First-principles data

[r2SCAN+rVV10] La6As2TeS3 [C2/m]: field gradient Vzz (As) = -0.75 ×10²¹ V/m², field gradient's asymmetry (As) = 0.77, quadrupole coupling size (As) = 5.63 MHz, highest NQR line (As) = 3.08 MHz, field gradient Vzz (Te) = 1.74 ×10²¹ V/m², field gradient's asymmetry (Te) = 0.81
[DFT-r2SCAN] ScRhPdGa [I-4m2]: field gradient Vzz (Sc) = -0.69 ×10²¹ V/m², field gradient's asymmetry (Sc) = 0.00, quadrupole coupling size (Sc) = 3.67 MHz, highest NQR line (Sc) = 0.786 MHz, field gradient Vzz (Rh) = 2.38 ×10²¹ V/m², field gradient's asymmetry (Rh) = 0.00
[DFT-r2SCAN] SrCa2Zn2Ga2 [R-3m]: field gradient Vzz (Sr) = -2.15 ×10²¹ V/m², field gradient's asymmetry (Sr) = 0.00, quadrupole coupling size (Sr) = 15.8 MHz, highest NQR line (Sr) = 2.64 MHz, field gradient Vzz (Ca) = 2.10 ×10²¹ V/m², field gradient's asymmetry (Ca) = 0.00
[DFT-r2SCAN] NaAg(NO3)2 [C2/c]: field gradient Vzz (N) = -0.69 ×10²¹ V/m², field gradient's asymmetry (N) = 0.17, quadrupole coupling size (N) = 0.341 MHz, highest NQR line (N) = 0.271 MHz